Calculated properties

Formula; Space group; measured; Functional; Result
In2Se3; P63mc; "In2Se3 (orthorhombic): density = 5.67 g/cm³; In2Se3 (phase not stated): cohesive energy = 3.05 eV per atom (heats of formation)"; r²SCAN+rVV10; "crystal density 6.07 g/cm³; energy of cohesion 3.34 eV/atom"
K4Sr28Sn11Bi28; P222; -; r²SCAN+rVV10; "crystal density 5.88 g/cm³; energy relative to competing phases 73 meV per atom; energy of cohesion 3.14 eV/atom"
Ti₈CN₇; Fm3̄m; -; DFT (r2SCAN); "crystal density 5.36 g/cm³; energy relative to competing phases 2 meV per atom; energy of cohesion 6.75 eV/atom; density of states at the Fermi level 0.38 per eV per atom"
Pt₂TiO₆; C2/m; -; r²SCAN+U; "crystal density 8.79 g/cm³; energy relative to competing phases 35 meV per atom"
Mg₂AlB₄O; R3̄m; -; DFT (r2SCAN); "crystal density 3.10 g/cm³; energy relative to competing phases 46 meV per atom; energy of cohesion 5.16 eV/atom; density of states at the Fermi level 0.04 per eV per atom"
TlTaO3; P41212; -; DFT (r2SCAN); "crystal density 9.53 g/cm³; energy relative to competing phases -59 meV per atom; energy of cohesion 6.19 eV/atom"
Ti₈C₄Bi; C2/m; -; DFT (r2SCAN); "crystal density 5.89 g/cm³; energy relative to competing phases 25 meV per atom; energy of cohesion 6.13 eV/atom; density of states at the Fermi level 0.52 per eV per atom"
CdGeTe₂; P3m1; -; r²SCAN+rVV10; "crystal density 5.96 g/cm³; energy of cohesion 2.83 eV/atom"
ZnBeTeSe; R3m; -; r²SCAN+rVV10; "crystal density 5.21 g/cm³; energy relative to competing phases 73 meV per atom; energy of cohesion 3.36 eV/atom"
TiIr₂Zn; Fm3̄m; -; DFT (r2SCAN); "crystal density 14.70 g/cm³; energy relative to competing phases -114 meV per atom; energy of cohesion 5.90 eV/atom; density of states at the Fermi level 0.08 per eV per atom"
ScSbSe₃; R3m; -; r²SCAN+rVV10; "crystal density 5.26 g/cm³; energy relative to competing phases 41 meV per atom; energy of cohesion 4.11 eV/atom"
Sc₃FeC₄; Immm; -; DFT (r2SCAN); "crystal density 4.41 g/cm³; energy relative to competing phases -16 meV per atom; energy of cohesion 6.40 eV/atom; density of states at the Fermi level 0.37 per eV per atom"
TaNb2Ga2; P4/mbm; -; r²SCAN+rVV10; "crystal density 10.18 g/cm³; energy relative to competing phases -26 meV per atom; energy of cohesion 6.01 eV/atom; density of states at the Fermi level 0.35 per eV per atom"
Na₃SnBi₂; Fmm2; -; r²SCAN+rVV10; "crystal density 6.11 g/cm³; energy relative to competing phases 32 meV per atom; energy of cohesion 2.32 eV/atom; density of states at the Fermi level 0.29 per eV per atom"
NdZn5; P6/mmm; -; DFT (r2SCAN); "crystal density 7.57 g/cm³; energy relative to competing phases -3 meV per atom; density of states at the Fermi level 0.32 per eV per atom"
Mg4Zr; P-6m2; -; DFT (r2SCAN); "crystal density 2.80 g/cm³; energy of cohesion 2.49 eV/atom; density of states at the Fermi level 0.556 per eV per atom"